Calculated properties

## gaseous GeCl3(NSi2H6), name: trichloro(disilylamino)germane
ωB97M-V without VV10//ωB97X-D3(BJ) results
remark: not checked against measurements
isotropic static electronic polarizability: 18.9 Å^3

## gaseous Zr(GeH3)Cl3, name: trichloro(germyl)zirconium
ωB97M-V without VV10//ωB97X-D3(BJ) results
remark: not checked against measurements
isotropic static electronic polarizability: 18.2 Å^3

## gaseous ZnCp2, name: bis(cyclopentadienyl)zinc
ωB97M-V without VV10//ωB97X-D3(BJ) results
remark: not checked against measurements
isotropic static electronic polarizability: 19.8 Å^3

## gaseous SnFCl2, name: dichlorofluorotin
ωB97M-V without VV10//ωB97X-D3(BJ) results
remark: not checked against measurements
isotropic static electronic polarizability: 10.2 Å^3

## gaseous GeMe(OH)2, name: dihydroxo(methyl)germanium
ωB97M-V without VV10//ωB97X-D3(BJ) results
remark: not checked against measurements
isotropic static electronic polarizability: 8.40 Å^3

## gaseous Cu(NMe2)2, name: bis(dimethylamido)copper
ωB97M-V without VV10//ωB97X-D3(BJ) results
remark: not checked against measurements
isotropic static electronic polarizability: 27.0 Å^3

## gaseous TiF3(NMe2), name: (dimethylamido)trifluorotitanium
ωB97M-V without VV10//ωB97X-D3(BJ) results
remark: not checked against measurements
isotropic static electronic polarizability: 10.3 Å^3

## gaseous RhH(PF3)3, name: hydridotris(trifluorophosphine)rhodium
ωB97M-V without VV10//ωB97X-D3(BJ) results
remark: not checked against measurements
isotropic static electronic polarizability: 16.1 Å^3